Computed values

With GGA-PBE, we obtain for ytterbium niobate (YbNbO4) [C2/c] a ρ_calc of 7.41 g/cm3, a formation energy with respect to competing phases of -58 meV/atom, an energy of cohesion of 6.40 eV per atom and a DOS at E_F of 0.57 per eV per atom.
With r²SCAN, we obtain for Rh3PdSi4 [R3] (no spin) a ρ_calc of 8.38 g/cm3, an energy of cohesion of 5.57 eV per atom and a DOS at E_F of 0.32 per eV per atom.
Calculations on sodium hexafluoroferrate (Na3FeF6) [Fm-3m] with r²SCAN+U yield a ρ_calc of 2.96 g/cm3.
With GGA-PBE, we obtain for MgTiBeB6 [P6mm] a ρ_calc of 3.18 g/cm3, a formation energy with respect to competing phases of 116 meV/atom, an energy of cohesion of 5.65 eV per atom and a DOS at E_F of 0.29 per eV per atom.
Calculations on LiAg2VS4 [I-4] with r²SCAN yield a ρ_calc of 3.89 g/cm3 and an energy of cohesion of 3.72 eV per atom.
Calculations on BaC2O5 [C2/c] with r²SCAN yield a ρ_calc of 3.31 g/cm3, a formation energy with respect to competing phases of 77 meV/atom and an energy of cohesion of 5.90 eV per atom.
Calculations on Sr3BrClF4 [Cmmm] with GGA-PBE yield a ρ_calc of 4.20 g/cm3, a formation energy with respect to competing phases of 7 meV/atom and an energy of cohesion of 4.78 eV per atom.
Calculations on SrLaTe2 [R-3m] with GGA-PBE yield a ρ_calc of 5.62 g/cm3, an energy of cohesion of 4.30 eV per atom and a DOS at E_F of 0.55 per eV per atom.